The (010) facet of perovskite F$_3$MgNa (space group Pnma) (NaF termination above F, from the bulk band edges) was studied in DFT-r2SCAN, where its ionization energy equals 8.10 eV. Within DFT-HSE06, Ga on Zr's site next to Ta on Zr's site in monoclinic ZrO2 (space group P21/c) is found to have a binding energy (positive if they attract) (Fermi level at mid-gap) of 0.36 eV and a binding energy (positive if they attract) (between neutral defects) of 4.15 eV. Vanadium replacing Al in zinc-blende AlN was studied in DFT-HSE06, where its transition level above valence band (+2/+1) equals 1.47 eV, its transition level below conduction band (+2/+1) equals 3.08 eV, its transition level above valence band (+1/0) equals 2.44 eV and its transition level below conduction band (+1/0) equals 2.12 eV. Within r²SCAN+U, the (100) facet of monoclinic calcium manganese oxide (Ca$_2$Mn$_3$O$_8$) (space group C2/m) (Ca termination above 4 O, from the bulk band edges) is found to have an electron affinity of 1.09 eV. Within r²SCAN+U, a random alloy of CaFe0.75Mg0.25Si2O6 (space group C2/c) is found to have a mixing energy of 0.3 meV/atom, an interaction parameter of 0.016 eV per shared site, a density of 3.55 g/cm³ and a volume above Vegard's law of 0.0 %. antifluorite Na$_2$Se was studied in r²SCAN+rVV10 with HSE06 band edges, where its p type limit above valence band equals 0.44 eV and its n type limit below conduction band equals -0.91 eV. Within PBE0, Mg on Zn's site next to interstitial Zn in wurtzite ZnO (space group P63mc) (remark: Mg_Zn–Zn_i(+2) has rearranged away from the named sites) is found to have a binding energy (positive if they attract) (Mg_Zn(0) + Zn_i(+2) → Mg_Zn–Zn_i(+2)) of 0.19 eV. Within r²SCAN+rVV10, the (010) facet of monoclinic Ba$_4$Br$_2$Si$_3$ (space group P2$_1$/c) (Ba termination above Ba and Ba) is found to have an outer atoms move out from slab middle (Ba) of -0.12 Å.